With DFT (PBEsol), we obtain for Rb2TaSCl5 (I4mm) an isotropic shear modulus μ (Hill approximation) of 6.85 GPa, an isotropic Young's modulus in the Voigt–Reuss–Hill (VRH) scheme of 17.49 GPa, a c11 of 27.17 GPa, a c12 of 5.68 GPa and a c13 of 8.63 GPa.
With r2SCAN+rVV10, we obtain for MgMnNi4Au2N2 (I4/mmm) (remark: not the ground state) a near-Fermi-level density of states (DOS, window half-width ≈ 0.2 eV) of 0.470 states/eV per atom, a spin polarization ratio near the Fermi energy of -3.95 % and a largest atomic spin magnetic moment of 3.202 μB.
With optB88-vdW, we obtain for Cs2HfCl4Br2 (C2/m) a Debye temperature derived from elastic moduli of 150.1 K.
With HSE06+D3, we obtain for fluorite-type strontium chloride (Fm-3m) (-2.4% uniaxial strain along [110], other dimensions held) a calculated minimum direct band gap of 6.793 eV, an energy relative to the unstrained structure of 3.356 meV atom⁻¹ and a uniaxial stress (tension positive) of -1.396 GPa. Measurements on unstrained SrCl2 (Fm-3m) find a band gap of 7.5 eV.
With MS-B86bl, we obtain for LiAg3I4 (I-42m) (remark: doubtful: it includes the strain energy of another functional's geometry) an enthalpy of formation of -0.48 eV/atom.
With WC, we obtain for Mn2FeCoAl8 (I4/mmm) a net spin moment of 0.22 μB per atom.
With DD-PBE0, we obtain for 2H-MoTe2 (P63/mmc) (+1% biaxial strain in the (0001) plane) a calculated bandgap energy of 0.96 eV. In the lab, unstrained MoTe2 (2H, P63/mmc) shows a band gap of 1.0 eV.
With r2SCAN+SOC, we obtain for Zn (R-3m) a near-Fermi-level density of states (DOS, window half-width ≈ 0.2 eV) of 0.225 states/eV per atom, an average Fermi velocity of 13.87 10⁵ m/s, an isotropically averaged Drude plasma energy of 9.290 eV, an in-plane Drude plasma frequency of 8.874 eV, an ω_p ∥ c of 10.07 eV and a bulk resistivity × MFP, directional mean of 8.963 10⁻¹⁶ Ω m². Measurements on Zn (P63/mmc) find a plasma energy of 10 eV and a plasma energy of 10.01 eV.